DFT results

crystal & system & method & remark & Mg 2p3/2 XPS binding energy referred to the vacuum level of the surface before adsorption and calibrated to a single measured peak [eV] \\
\hline
bare MgO (100) substrate & surface Mg atom (bonded to 5 O; 2.2 Å below the adsorbate-free surface's top heavy atom) beside the adsorbed product of the step SiMe3(NMe2) → SiMe3* + NMe2*, coverage 0.71 per nm² & r²SCAN ΔSCF on r²SCAN+rVV10 geometries & its lab check passed, but had no case like this; its calibration, in a metal, may not carry over; the product may have lower forms & 53.58 \\